When a free-standing 1.84 nm thick (110) film of CuAl2 (I4/mcm) (17 atomic layers, both faces Al-terminated and cut 1.35 Å above the next Al layer, with 4.9 O atoms/nm² adsorbed in an ordered layer on the top face, 300 K, current along [1-1-1]) is calculated with RPBE on rescaled r2SCAN geometries (remark: not checked against measurements), the Sharvin conductance per unit width with EF shifted by -0.2 eV is 14.6 G₀/nm, the Sharvin conductance per unit width with EF shifted by -0.1 eV is 14.0 G₀/nm, the Sharvin conductance per unit width with EF shifted by +0.1 eV is 14.2 G₀/nm and the Sharvin conductance per unit width with EF shifted by +0.2 eV is 14.2 G₀/nm.

We ran PBEsol on rescaled r2SCAN geometries on an isolated 1.29 nm thick (100) slab of cubic AlNi (Pm-3m, cubic) (9 atomic layers, Al-terminated on both sides, ordered H adlayer of 6.1 atoms/nm² on the top surface, T = 300 K, transport along [011]) (remark: not checked against measurements) and found that its Sharvin conductance per unit width with EF shifted by -0.2 eV is 15.5 G₀/nm, its Sharvin conductance per unit width with EF shifted by -0.1 eV is 14.8 G₀/nm, its Sharvin conductance per unit width with EF shifted by +0.1 eV is 14.5 G₀/nm and its Sharvin conductance per unit width with EF shifted by +0.2 eV is 14.2 G₀/nm.

We ran PBEsol on rescaled r2SCAN geometries on a free-standing 0.44 nm thick (0001) film of NbSi2 (P6222) (2 atomic layers, 300 K, current along [11-20]) (remark: not checked against measurements) and found that its ballistic-limit G/W is 3.68 G₀/nm, its ballistic Landauer conductance per cross-sectional area G/A is 0.653 ×10¹⁵ S/m², its ratio of ballistic conductance per cross-sectional area to that of the bulk is 1.81 and its σ/σ_bulk in the constant relaxation time approximation with τ = τ_bulk is 2.32.

We ran r²SCAN on an isolated 1.9 nm thick (110) slab of cubic AlRu (Pm-3m, cubic) (thickness: 9 atomic layers, top-side adsorbate: ordered O at 7.9 atoms/nm², temperature: 300 K, transport direction: [001]) (remark: not checked against measurements; magnetic here, unlike the bulk, perhaps spuriously; functionals differ widely on its moments) and found that its Sharvin conductance per unit width with EF shifted by -0.2 eV is 28.2 G₀/nm, its Sharvin conductance per unit width with EF shifted by -0.1 eV is 27.4 G₀/nm, its Sharvin conductance per unit width with EF shifted by +0.1 eV is 25.9 G₀/nm and its Sharvin conductance per unit width with EF shifted by +0.2 eV is 23.3 G₀/nm.

We ran PBEsol on rescaled r2SCAN geometries on an isolated 1.13 nm thick (110) slab of tetragonal MoSi2 (I4/mmm, tetragonal) (thickness: 5 atomic layers, top-side adsorbate: ordered H at 5.6 atoms/nm², temperature: 300 K, transport direction: [1-1-1]) (remark: not checked against measurements) and found that its ballistic-limit G/W is 4.75 G₀/nm, its ballistic Landauer conductance per cross-sectional area G/A is 0.326 ×10¹⁵ S/m², its ratio of ballistic conductance per cross-sectional area to that of the bulk is 2.09, its σ/σ_bulk in the constant relaxation time approximation with τ = τ_bulk is 1.38 and its ballistic conductance normalised by that of the bare film for the same transport direction is 0.952.

When an isolated 0.69 nm thick (111) slab of cubic Al (Fm-3m, cubic) (thickness: 3 atomic layers, top-side adsorbate: ordered F at 7.3 atoms/nm², temperature: 300 K, transport direction: [1-21]) is calculated with r²SCAN (remark: not checked against measurements; partly reconstructed from the ideal cut), the Sharvin conductance per unit width with EF shifted by -0.2 eV is 12.6 G₀/nm, the Sharvin conductance per unit width with EF shifted by -0.1 eV is 12.7 G₀/nm, the Sharvin conductance per unit width with EF shifted by +0.1 eV is 13.4 G₀/nm and the Sharvin conductance per unit width with EF shifted by +0.2 eV is 13.4 G₀/nm.

We ran RPBE on rescaled r2SCAN geometries on an isolated 0.64 nm thick (110) slab of cubic AlIr (Pm-3m, cubic) (thickness: 3 atomic layers, top-side adsorbate: ordered H at 7.9 atoms/nm², temperature: 300 K, transport direction: [001]) (remark: not checked against measurements) and found that its Sharvin conductance per unit width with EF shifted by -0.2 eV is 7.47 G₀/nm, its Sharvin conductance per unit width with EF shifted by -0.1 eV is 7.83 G₀/nm, its Sharvin conductance per unit width with EF shifted by +0.1 eV is 6.43 G₀/nm and its Sharvin conductance per unit width with EF shifted by +0.2 eV is 6.08 G₀/nm.

We ran r²SCAN on a free-standing 0.64 nm thick (0001) film of Ru (P63/mmc) (3 atomic layers, with 7.9 N atoms/nm² adsorbed in an ordered layer on the top face, 300 K, current along [11-20]) (remark: not checked against measurements) and found that its Sharvin conductance per unit width with EF shifted by -0.2 eV is 10.6 G₀/nm, its Sharvin conductance per unit width with EF shifted by -0.1 eV is 11.4 G₀/nm, its Sharvin conductance per unit width with EF shifted by +0.1 eV is 11.2 G₀/nm and its Sharvin conductance per unit width with EF shifted by +0.2 eV is 11.0 G₀/nm.

We ran RPBE on rescaled r2SCAN geometries on an isolated 1.24 nm thick (111) slab of cubic Cu (Fm-3m, cubic) (thickness: 6 atomic layers, top-side adsorbate: ordered H at 9 atoms/nm², temperature: 300 K, transport direction: [10-1]) (remark: not checked against measurements) and found that its Sharvin conductance per unit width with EF shifted by -0.2 eV is 11.6 G₀/nm, its Sharvin conductance per unit width with EF shifted by -0.1 eV is 12.3 G₀/nm, its Sharvin conductance per unit width with EF shifted by +0.1 eV is 12.2 G₀/nm and its Sharvin conductance per unit width with EF shifted by +0.2 eV is 11.9 G₀/nm.

When an isolated 0.68 nm thick (110) slab of cubic Ir (Fm-3m, cubic) (thickness: 5 atomic layers, top-side adsorbate: ordered H at 9.5 atoms/nm², temperature: 300 K, transport direction: [1-10]) is calculated with RPBE on rescaled r2SCAN geometries (remark: not checked against measurements; functionals differ widely on its moments), the Sharvin conductance per unit width with EF shifted by -0.2 eV is 11.4 G₀/nm, the Sharvin conductance per unit width with EF shifted by -0.1 eV is 14.4 G₀/nm, the Sharvin conductance per unit width with EF shifted by +0.1 eV is 13.7 G₀/nm and the Sharvin conductance per unit width with EF shifted by +0.2 eV is 13.8 G₀/nm.

When an isolated 0.91 nm thick (111) slab of cubic Mo (Im-3m, cubic) (10-atomic-layer film with current flowing along [10-1] at 300 K) is calculated with PBEsol on rescaled r2SCAN geometries (remark: not checked against measurements), the ballistic-limit G/W is 6.85 G₀/nm, the ballistic Landauer conductance per cross-sectional area G/A is 0.587 ×10¹⁵ S/m², the ratio of ballistic conductance per cross-sectional area to that of the bulk is 0.476 and the σ/σ_bulk in the constant relaxation time approximation with τ = τ_bulk is 0.183.

We ran r²SCAN on an isolated 0.71 nm thick (100) slab of cubic CoSi2 (Fm-3m, cubic) (5 atomic layers, Si-terminated on both sides, T = 300 K, transport along [001]) (remark: not checked against measurements) and found that its ballistic-limit G/W is 8.04 G₀/nm, its ballistic Landauer conductance per cross-sectional area G/A is 0.879 ×10¹⁵ S/m², its ratio of ballistic conductance per cross-sectional area to that of the bulk is 1.11 and its σ/σ_bulk in the constant relaxation time approximation with τ = τ_bulk is 0.876.